The (100) facet of WTi5C6 (C2/m, No. 12) (slab thickness = 6.4 Å) was studied in r²SCAN (remark: doubtful), where its density of states N(E) averaged over approximately EF ± 0.2 eV equals 0.297 states/eV per atom.

Within LDA, the (0001) surface of WMo3 (R-3m) (3.7 Å film) is found to have a density of states N(E) averaged over approximately EF ± 0.2 eV of 1.416 states/eV per atom.

Within LDA, NbWS4 (Cm, No. 8) is found to have a density of states N(E) averaged over approximately EF ± 0.2 eV of 0.459 states/eV per atom.

The (001) facet of rock-salt zirconium nitride (slab thickness = 15.9 Å) was studied in r²SCAN, where its density of states N(E) averaged over approximately EF ± 0.2 eV equals 0.338 states/eV per atom.